DFT results

Au2AgGa (space group I4/mmm) | MS2 | N(E) within ~0.2 eV of EF: 0.344 states/eV per atom | average Fermi velocity: 10.36 10⁵ m/s
Cd2Ag3 (space group Immm), -3% uniaxial strain parallel to [001] | LDA (VWN) | N(E) within ~0.2 eV of EF: 0.282 states/eV per atom
NbTa4 (space group I4/mmm), constrained to the NbW4 lattice | HSE06 hybrid DFT | N(E) within ~0.2 eV of EF: 1.045 states/eV per atom
HfMoS3Te (space group P3m1) | LDA (VWN) | N(E) within ~0.2 eV of EF: 0.602 states/eV per atom
Ti4PAsBiSb (space group P2/m), (001)-plane biaxial strain: +1.5% | HSE06 hybrid DFT | N(E) within ~0.2 eV of EF: 0.401 states/eV per atom | strain energy per atom: 4.570 meV/atom | ⟨σ∥⟩ (tension positive): 2.637 GPa
CuAg (space group I41/amd) | HSE12s | N(E) within ~0.2 eV of EF: 0.236 states/eV per atom | average Fermi velocity: 14.13 10⁵ m/s
Hf3TaC2N2 (space group Cmmm) | HISS+SOC | N(E) within ~0.2 eV of EF: 0.214 states/eV per atom
Ti3RuCd2 (space group P4/mmm) | vdW-DF | N(E) within ~0.2 eV of EF: 0.943 states/eV per atom | spin polarization around the Fermi energy: -8.26 % | largest atomic spin magnetic moment: 0.877 μB
BaIrGe (space group P4/nmm) | HSE06 hybrid DFT | N(E) within ~0.2 eV of EF: 0.563 states/eV per atom | GH: 19.64 GPa | VRH Young's modulus: 48.47 GPa | C11: 120.2 GPa | C12: 27.60 GPa | C13: 9.89 GPa
TiMo4AlC2 (space group P-6m2) | r2SCAN meta-GGA | N(E) within ~0.2 eV of EF: 0.540 states/eV per atom
HfZrAg (space group I4mm) | HSE06 hybrid DFT | N(E) within ~0.2 eV of EF: 0.344 states/eV per atom | average Fermi velocity: 5.268 10⁵ m/s
Zr2TiS2Se4 (space group P-3m1) | DFT-LDA | N(E) within ~0.2 eV of EF: 0.210 states/eV per atom
LaCuSb (space group P-6m2) | r2SCAN meta-GGA | N(E) within ~0.2 eV of EF: 0.719 states/eV per atom | average Fermi velocity: 3.279 10⁵ m/s | isotropically averaged Drude plasma energy: 3.185 eV | unscreened plasma energy in the basal plane: 3.337 eV | intraband plasma energy for polarisation parallel to the c axis: 2.858 eV | product of resistivity and electron mean free path, averaged over directions: 18.51 10⁻¹⁶ Ω m²
L12 AuNi3 | HISS | N(E) within ~0.2 eV of EF: 0.670 states/eV per atom | spin polarization around the Fermi energy: -62.04 % | GH: 150.7 GPa | VRH Young's modulus: 342.9 GPa | C11: 349.1 GPa | C12: 61.93 GPa
MgCuLa (space group P-62m) | DFT (PBEsol) | N(E) within ~0.2 eV of EF: 0.802 states/eV per atom
InAl3N3As (space group R3m), +1.5% biaxial strain in the (0001) plane, other dimensions held | r2SCAN meta-GGA | N(E) within ~0.2 eV of EF: 0.095 states/eV per atom | strain energy per atom: 5.498 meV/atom | ⟨σ∥⟩ (tension positive): 4.084 GPa
IrSi (space group P4/nmm) | HSEsol+SOC | N(E) within ~0.2 eV of EF: 0.481 states/eV per atom | average Fermi velocity: 5.728 10⁵ m/s
MgRhZn (space group Amm2), +3% biaxial strain in the (100) plane | rev-vdW-DF2 | N(E) within ~0.2 eV of EF: 0.263 states/eV per atom
HfZr2CN2 (space group Immm) | r2SCAN+SOC | N(E) within ~0.2 eV of EF: 0.256 states/eV per atom
LaScPt2Zn (space group I-4m2) | r2SCAN meta-GGA | N(E) within ~0.2 eV of EF: 0.675 states/eV per atom | isotropically averaged Drude plasma energy: 3.763 eV | unscreened plasma energy in the basal plane: 3.892 eV | intraband plasma energy for polarisation parallel to the c axis: 3.490 eV | product of resistivity and electron mean free path, averaged over directions: 14.43 10⁻¹⁶ Ω m² | product of resistivity and electron mean free path in the ab plane: 13.03 10⁻¹⁶ Ω m²
ZrCoZn (space group Cmcm), -1.6% uniaxial strain parallel to [001] | HISS | N(E) within ~0.2 eV of EF: 0.373 states/eV per atom | strain energy per atom: 2.359 meV/atom | uniaxial stress (tension positive): -3.094 GPa
SrNiSi (space group P4/nmm) | HISS | N(E) within ~0.2 eV of EF: 0.544 states/eV per atom
Y2SiS (space group P4/mmm) | TM | N(E) within ~0.2 eV of EF: 0.194 states/eV per atom | average Fermi velocity: 5.673 10⁵ m/s
YFe2GeSi (space group I4mm), (001)-plane biaxial strain: +1.5% | HISS (remark: doubtful: the cell isn't fully relaxed) | N(E) within ~0.2 eV of EF: 0.440 states/eV per atom | spin polarization around the Fermi energy: -48.36 % | largest atomic spin magnetic moment: 3.108 μB | strain energy per atom: 70.02 meV/atom | ⟨σ∥⟩ (tension positive): 6.164 GPa
Nb4CSb2P (space group P-3m1), constrained to the Zr4CSb2P lattice | HSE06 hybrid DFT | N(E) within ~0.2 eV of EF: 0.380 states/eV per atom
VMoSi (space group Ima2), constrained to the TiMoSi lattice | HSE06 hybrid DFT | N(E) within ~0.2 eV of EF: 0.498 states/eV per atom
CaSi2 (calcium disilicide) (space group P6/mmm), constrained to the BaSi2 lattice | PBEsol+U | N(E) within ~0.2 eV of EF: 0.544 states/eV per atom
Ti2Cr (space group Cmcm), external pressure of 8 GPa | DFT (PBEsol) | N(E) within ~0.2 eV of EF: 1.365 states/eV per atom
Y3Co2Ga (space group P4/mmm) | LDA (VWN) | N(E) within ~0.2 eV of EF: 0.678 states/eV per atom | spin polarization around the Fermi energy: 2.37 % | largest atomic spin magnetic moment: 0.578 μB
Co3Ga2Ge (space group Cmmm) | r2SCAN+rVV10 | N(E) within ~0.2 eV of EF: 0.337 states/eV per atom | spin polarization around the Fermi energy: 27.35 % | largest atomic spin magnetic moment: 0.746 μB
InVO2 (space group R-3m), shear strain of +3% between the [0001] and [1-100] directions | optB88-vdW+U | N(E) within ~0.2 eV of EF: 0.096 states/eV per atom | spin polarization around the Fermi energy: -0.01 % | largest atomic spin magnetic moment: 1.881 μB
Sc2PtAg (space group P4/mmm), constrained to the Sc2NiAg lattice | r2SCAN meta-GGA | N(E) within ~0.2 eV of EF: 0.639 states/eV per atom | average Fermi velocity: 5.330 10⁵ m/s